Computed values

At the PBE0-D4//rev-vdW-DF2 level, solid Zr(C7H7)(C5H4Me) (C7H7 has SMILES C1=CC=C[CH-]C=C1) (molecular solid crystallizing in P21/c, primitive cell containing 4 formula units) (remark: the same calculation in rev-vdW-DF2 missed its lab check on differences between like compounds; melting and decomposition are ignored; this method overstates metal-organics' vapor pressures, on average over tenfold; a very soft mode may overstate the entropy and pressure) shows a vapour pressure at 25 °C expressed as log₁₀(p/Pa) of 0.9, a vapour pressure at 75 °C expressed as log₁₀(p/Pa) of 3.0, a vapour pressure at 125 °C expressed as log₁₀(p/Pa) of 4.6, a vapour pressure at 175 °C expressed as log₁₀(p/Pa) of 5.8 and a temperature giving 1 Torr saturation vapor pressure over the solid of 325 K.
According to r2SCAN+rVV10//rev-vdW-DF2, solid Ru(C9H12)(C10H8) (C9H12 has SMILES C1=CC2CC=CC(C1)C2, C10H8 has SMILES c1ccc2ccccc2c1) (molecular crystal, space group P-1, 2 formula units per primitive cell) (remark: the same calculation in rev-vdW-DF2 missed its lab check on differences between like compounds; melting and decomposition are ignored) has a vapour pressure at 25 °C expressed as log₁₀(p/Pa) of -5.4, a vapour pressure at 100 °C expressed as log₁₀(p/Pa) of -1.1, a vapour pressure at 150 °C expressed as log₁₀(p/Pa) of 1.0, a vapour pressure at 200 °C expressed as log₁₀(p/Pa) of 2.5 and a temperature giving 1 Torr saturation vapor pressure over the solid of 459 K.
According to r2SCAN-D4//rev-vdW-DF2, solid C12H32N4Si (SMILES CC(C)N[Si](NC(C)C)(NC(C)C)NC(C)C) (molecular crystal, space group C2, 1 formula unit per primitive cell) (remark: the same calculation in rev-vdW-DF2 missed its lab check on differences between like compounds; melting and decomposition are ignored) has a vapour pressure at 25 °C expressed as log₁₀(p/Pa) of -2.0, a vapour pressure at 75 °C expressed as log₁₀(p/Pa) of 1.0, a vapour pressure at 125 °C expressed as log₁₀(p/Pa) of 3.2, a vapour pressure at 175 °C expressed as log₁₀(p/Pa) of 4.8 and a temperature giving 1 Torr saturation vapor pressure over the solid of 373 K.
At the rev-vdW-DF2 level, solid Mo(C8H10)(CO)3 (C8H10 has SMILES Cc1cccc(C)c1) (molecular crystal, space group P21/m, 2 formula units per primitive cell, hypothetical packing copied from the Cr analogue) (remark: this method missed its lab check on differences between like compounds; melting and decomposition are ignored; this method overstates metal-organics' vapor pressures, on average over tenfold; this functional's sublimation energies depend on the pseudopotentials) shows a vapour pressure at 25 °C expressed as log₁₀(p/Pa) of -2.4, a vapour pressure at 75 °C expressed as log₁₀(p/Pa) of 0.2, a vapour pressure at 125 °C expressed as log₁₀(p/Pa) of 2.2, a vapour pressure at 175 °C expressed as log₁₀(p/Pa) of 3.7 and a temperature giving 1 Torr saturation vapor pressure over the solid of 397 K.
According to PBE0-D4//rev-vdW-DF2, solid SiBr4 (molecular crystal, space group Pa-3, 8 formula units per primitive cell) (remark: the same calculation in rev-vdW-DF2 missed its lab check on differences between like compounds; melting and decomposition are ignored) has a vapour pressure at -50 °C expressed as log₁₀(p/Pa) of -2.0, a vapour pressure at 0 °C expressed as log₁₀(p/Pa) of 0.9, a vapour pressure at 25 °C expressed as log₁₀(p/Pa) of 1.9, a vapour pressure at 50 °C expressed as log₁₀(p/Pa) of 2.8 and a temperature giving 1 Torr saturation vapor pressure over the solid of 304 K.
According to r2SCAN-D4//rev-vdW-DF2, solid Ga(PMe3)ClH2 (molecules packed in space group P21, Z(primitive) = 2) (remark: the same calculation in rev-vdW-DF2 missed its lab check on differences between like compounds; melting and decomposition are ignored; this method overstates metal-organics' vapor pressures, on average over tenfold) has a vapour pressure at 25 °C expressed as log₁₀(p/Pa) of 0.0, a vapour pressure at 75 °C expressed as log₁₀(p/Pa) of 2.2, a vapour pressure at 125 °C expressed as log₁₀(p/Pa) of 3.8 and a temperature giving 1 Torr saturation vapor pressure over the solid of 346 K.
At the r2SCAN-D4//rev-vdW-DF2 level, crystalline Rh(acac)3 (molecular crystal, space group P21/c, Z = 4 in the primitive cell, hypothetical structure based on the Cr analogue) (remark: the same calculation in rev-vdW-DF2 missed its lab check on differences between like compounds; melting and decomposition are ignored; this method overstates metal-organics' vapor pressures, on average over tenfold) shows a vapour pressure at 25 °C expressed as log₁₀(p/Pa) of -4.2, a vapour pressure at 100 °C expressed as log₁₀(p/Pa) of 0.5, a vapour pressure at 150 °C expressed as log₁₀(p/Pa) of 2.7, a vapour pressure at 200 °C expressed as log₁₀(p/Pa) of 4.3 and a temperature giving 1 Torr saturation vapor pressure over the solid of 410 K.
According to rev-vdW-DF2, solid BiCl3 (molecular crystal, space group Pnma) (remark: this method missed its lab check on differences between like compounds; melting and decomposition are ignored; the crystal's bond lengths may be wrong, to judge by measurements; the molecule's bonding changes as it leaves the crystal; this functional's sublimation energies depend on the pseudopotentials) has a vapour pressure at 25 °C expressed as log₁₀(p/Pa) of -6.1, a vapour pressure at 175 °C expressed as log₁₀(p/Pa) of 0.8, a vapour pressure at 225 °C expressed as log₁₀(p/Pa) of 2.2, a vapour pressure at 275 °C expressed as log₁₀(p/Pa) of 3.3 and a temperature giving 1 Torr saturation vapor pressure over the solid of 495 K.
At the r2SCAN-D4//rev-vdW-DF2 level, solid W(C3H5N)(MeCN)Cl4 (C3H5N has SMILES C=CC[N-2]) (molecular crystal, space group P21, 2 formula units per primitive cell, an ordered model of a disordered crystal) (remark: the same calculation in rev-vdW-DF2 missed its lab check on differences between like compounds; melting and decomposition are ignored; this method overstates metal-organics' vapor pressures, on average over tenfold; a free molecule has an imaginary mode) shows a vapour pressure at 25 °C expressed as log₁₀(p/Pa) of -4.3, a vapour pressure at 125 °C expressed as log₁₀(p/Pa) of 1.2, a vapour pressure at 175 °C expressed as log₁₀(p/Pa) of 3.1, a vapour pressure at 225 °C expressed as log₁₀(p/Pa) of 4.5 and a temperature giving 1 Torr saturation vapor pressure over the solid of 421 K.
At the r2SCAN+rVV10//rev-vdW-DF2 level, solid Cd2(S2CNEt2)4 (molecular solid crystallizing in P21/c, primitive cell containing 2 formula units) (remark: the same calculation in rev-vdW-DF2 missed its lab check on differences between like compounds; melting and decomposition are ignored) shows a vapour pressure at 25 °C expressed as log₁₀(p/Pa) of -11.5, a vapour pressure at 200 °C expressed as log₁₀(p/Pa) of -0.5, a vapour pressure at 250 °C expressed as log₁₀(p/Pa) of 1.3, a vapour pressure at 300 °C expressed as log₁₀(p/Pa) of 2.7 and a temperature giving 1 Torr saturation vapor pressure over the solid of 551 K.
According to r2SCAN+rVV10//rev-vdW-DF2, solid C8H18Br4Si2 (SMILES CC(C)(C)[Si](Br)(Br)[Si](Br)(Br)C(C)(C)C) (molecular solid, space group: P-1, formula units per primitive cell: 1) (remark: the same calculation in rev-vdW-DF2 missed its lab check on differences between like compounds; melting and decomposition are ignored; a very soft mode may overstate the entropy and pressure) has a vapour pressure at 25 °C expressed as log₁₀(p/Pa) of -2.0, a vapour pressure at 75 °C expressed as log₁₀(p/Pa) of 0.6, a vapour pressure at 125 °C expressed as log₁₀(p/Pa) of 2.5, a vapour pressure at 175 °C expressed as log₁₀(p/Pa) of 3.9 and a temperature giving 1 Torr saturation vapor pressure over the solid of 388 K.
At the PBE0-D4//rev-vdW-DF2 level, solid Ga2(C2H7N2)2H4 (C2H7N2 has SMILES CN(C)[NH-]) (molecular crystal, space group Cc, 2 formula units per primitive cell) (remark: the same calculation in rev-vdW-DF2 missed its lab check on differences between like compounds; melting and decomposition are ignored; this method overstates metal-organics' vapor pressures, on average over tenfold) shows a vapour pressure at 25 °C expressed as log₁₀(p/Pa) of -1.4, a vapour pressure at 75 °C expressed as log₁₀(p/Pa) of 1.1, a vapour pressure at 125 °C expressed as log₁₀(p/Pa) of 2.9 and a temperature giving 1 Torr saturation vapor pressure over the solid of 374 K.
At the rev-vdW-DF2 level, solid Zr(C5H4Me)2Cl2 (molecular crystal, space group Pnma, 4 formula units per primitive cell, hypothetical packing copied from the Hf analogue) (remark: this method missed its lab check on differences between like compounds; melting and decomposition are ignored; this method overstates metal-organics' vapor pressures, on average over tenfold; this functional's sublimation energies depend on the pseudopotentials) shows a vapour pressure at 25 °C expressed as log₁₀(p/Pa) of -4.2, a vapour pressure at 100 °C expressed as log₁₀(p/Pa) of -0.1, a vapour pressure at 150 °C expressed as log₁₀(p/Pa) of 1.8, a vapour pressure at 200 °C expressed as log₁₀(p/Pa) of 3.3 and a temperature giving 1 Torr saturation vapor pressure over the solid of 432 K.
According to r2SCAN-D4//rev-vdW-DF2, solid Al2(C4H10NO)2(Me)4 (C4H10NO has SMILES CNCCC[O-]) (molecular solid crystallizing in P21/c, primitive cell containing 2 formula units) (remark: the same calculation in rev-vdW-DF2 missed its lab check on differences between like compounds; melting and decomposition are ignored; this method overstates metal-organics' vapor pressures, on average over tenfold) has a vapour pressure at 25 °C expressed as log₁₀(p/Pa) of -3.7, a vapour pressure at 100 °C expressed as log₁₀(p/Pa) of 0.4, a vapour pressure at 150 °C expressed as log₁₀(p/Pa) of 2.4, a vapour pressure at 200 °C expressed as log₁₀(p/Pa) of 3.9 and a temperature giving 1 Torr saturation vapor pressure over the solid of 416 K.
At the r2SCAN-D4//rev-vdW-DF2 level, solid Ga2(NiPr2)2H4 (molecular crystal, space group C2/c, 2 formula units per primitive cell, hypothetical packing copied from the Al analogue) (remark: the same calculation in rev-vdW-DF2 missed its lab check on differences between like compounds; melting and decomposition are ignored; this method overstates metal-organics' vapor pressures, on average over tenfold; a very soft mode may overstate the entropy and pressure) shows a vapour pressure at 25 °C expressed as log₁₀(p/Pa) of -1.9, a vapour pressure at 100 °C expressed as log₁₀(p/Pa) of 1.7, a vapour pressure at 150 °C expressed as log₁₀(p/Pa) of 3.4, a vapour pressure at 200 °C expressed as log₁₀(p/Pa) of 4.7 and a temperature giving 1 Torr saturation vapor pressure over the solid of 384 K.
According to PBE0-D4//rev-vdW-DF2, solid Al(C7H9N)Cl3 (C7H9N has SMILES Cc1cncc(C)c1) (molecular crystal, space group P-1, Z = 2 in the primitive cell, hypothetical structure based on the Ga analogue) (remark: the same calculation in rev-vdW-DF2 missed its lab check on differences between like compounds; melting and decomposition are ignored; this method overstates metal-organics' vapor pressures, on average over tenfold; a very soft mode may overstate the entropy and pressure) has a vapour pressure at 25 °C expressed as log₁₀(p/Pa) of -2.8, a vapour pressure at 100 °C expressed as log₁₀(p/Pa) of 1.1, a vapour pressure at 150 °C expressed as log₁₀(p/Pa) of 2.9, a vapour pressure at 200 °C expressed as log₁₀(p/Pa) of 4.4 and a temperature giving 1 Torr saturation vapor pressure over the solid of 399 K.